Computed values

When Hf3Co3Ge2Si [P-6] is calculated with SevenNet-0 (machine-learned potential), the elastic stiffness c44 is 66.82 GPa, the polycrystalline Poisson's ratio ν (Hill average) is 0.367, the aggregate compressional wave velocity V<sub>P</sub> is 4.569 km/s, the transverse elastic wave velocity in the polycrystal is 2.091 km/s and the θ<sub>D</sub>^el is 284.5 K. When L10 AuCu [P4/mmm] is calculated with EAM (force field), the elastic stiffness c44 is 60.36 GPa, the polycrystalline Poisson's ratio ν (Hill average) is 0.375, the aggregate compressional wave velocity V<sub>P</sub> is 3.348 km/s, the transverse elastic wave velocity in the polycrystal is 1.495 km/s and the θ<sub>D</sub>^el is 206.3 K. When NaCl-type zirconium monoarsenide is calculated with DFT (PBE), the elastic stiffness c44 is 32.64 GPa. When HfSnGe<sub>2</sub>O<sub>8</sub> [I-4, tetragonal] is calculated with MACE-MPA-0+D3(BJ) (machine-learned potential), the elastic stiffness c44 is 54.91 GPa, the polycrystalline Poisson's ratio ν (Hill average) is 0.333, the aggregate compressional wave velocity V<sub>P</sub> is 6.431 km/s, the transverse elastic wave velocity in the polycrystal is 3.217 km/s and the θ<sub>D</sub>^el is 491.3 K.